DFT-HSE06 predicts that Ca4TaSbN6 (space group C2) has a mean interatomic distance between tantalum and its 5 nearest neighbouring atoms of 2.074 Å and a mean interatomic distance between antimony and its 5 nearest neighbouring atoms of 2.123 Å.